First-principles data

Within GGA-PBEsol, VNiGe in I4/mmm, no. 139 (constrained to the TiVGe lattice) is found to have a density of states within about 0.2 eV of the Fermi level of 0.999 states/eV per atom.
In9CuNi5 in P31m, no. 157 was studied in HSE, where its calculated band gap equals 0.00 eV.
AlB2-type ScB2 in P6/mmm, no. 191 was studied in r²SCAN, where its density of states within about 0.2 eV of the Fermi level equals 0.281 states/eV per atom and its mean Fermi velocity equals 6.315 10⁵ m/s.
CdBaSeTe in R3m, no. 160 was studied in HSE, where its calculated smallest direct gap equals 1.960 eV.
Sn4SSe6Te in P3m1, no. 156 was studied in HSE06+D3(BJ), where its density of states within about 0.4 eV of the Fermi level equals 0.105 states/eV per atom.
Within PET-OMat-S (machine-learned potential), Mn3Mo5 in P4/mmm, no. 123 is found to have a volume of 14.1 Å³ per atom.
Within r²SCAN, RuSrO3 in P63mc, no. 186 (10 GPa) is found to have a density of states within about 0.2 eV of the Fermi level of 0.669 states/eV per atom.
AuAgBa4O6 in Cmcm, no. 63 was studied in HSE, where its calculated smallest direct gap equals 3.101 eV.
SnNi6Cr in P4/mmm, no. 123 (uniaxial strain ∥ [001]: -1%) was studied in GGA-PBEsol, where its volume equals 11.5 Å³ per atom.
Within WC, AuCuCs2Cl6 in I4/mmm, no. 139 is found to have a volume of 26.9 Å³ per atom.
Within AM05, In6NiCoPd4 in I4/mmm, no. 139 (remark: doubtful: it includes the strain energy of another functional's geometry) is found to have a formation energy of -0.35 eV per atom.
Within SevenNet-0 (machine-learned potential), IrCd2O4 in P2/m, no. 10 (constrained to the Mn2IrO4 lattice) is found to have a shear modulus (Hill average) of 27.54 GPa, a Young's modulus (Hill average) of 77.93 GPa, a Poisson's ratio (Hill average) of 0.415, a longitudinal speed of sound in a polycrystal of 4.437 km/s, a transverse speed of sound in a polycrystal of 1.694 km/s and an elastic Debye temperature of 250.6 K.
Within r²SCAN, PbMn3 in P63/mmc, no. 194 (2 GPa) is found to have a magnetic moment of 2.94 μB per atom.
Within GGA-PBEsol, CoRhMnSi in F-43m, no. 216 is found to have a formation energy of -0.49 eV per atom.
Fe2Si in P-3m1, no. 164 (ferromagnetic) was studied in GGA-PBEsol, where its magnetic moment equals 0.67 μB per atom.
Within GGA-PBEsol, RuRh4 in R-3m, no. 166 (constrained to the Rh4Ni lattice) is found to have a density of states within about 0.2 eV of the Fermi level of 1.102 states/eV per atom.